Task: estimate the HSE06-D3//r2SCAN+rVV10 result for trimethyl(pyrrolidino)silane adsorbed on amorphous SiO2 with 4.1 OH per nm² (coverage 0.69 per nm², reacted: SiC7H18N (with H from the surface, unbound)) (remark: the same calculation in r2SCAN+rVV10 missed its lab check; one small patch, and a learned potential made the glass; the surface is metastable, as it has a lower form; other products may be lower).
Answer: reactive adsorption energy from the gas (negative if exothermic) -1.24 eV

Q: What does r2SCAN-D4//ωB97X-D3(BJ) give for the gas-phase dissociative ionization e⁻ + Pt(CO)2(OH2) → Pt(CO)2 + H2O⁺ + 2 e⁻ (remark: not checked against measurements)?
A: The thermochemical threshold energy at 0 K is 12.60 eV.

Task: estimate the HSE06 ΔSCF on r2SCAN geometries result for an O atom (neighbours Ga at 1.84 Å (which has 4 O), Ga at 1.97 Å (5 O), In at 2.15 Å (6 O)) in amorphous InGaZnO4 (cooled at 3 K/ps) (defect-free, quenched sample 8) (remark: not checked against measurements; a learned potential made the glass).
Answer: core-level O 1s binding-energy shift (relative to its element's mean in the defect-free film) -0.48 eV

Task: estimate the r2SCAN+rVV10 result for monoclinic (P21/c) Hf$_{0.5}$Zr$_{0.5}$O$_2$ with La on 6.25% and Ce on 3.12% of cation sites and compensating vacancies on 1.56% of O sites (unstressed, disorder represented by a single Zr$_{15}$Hf$_{14}$La$_2$CeO$_{63}$ quasirandom cell).
Answer: monoclinic angle 98.1 degrees and volume per cation site 35.34 Å³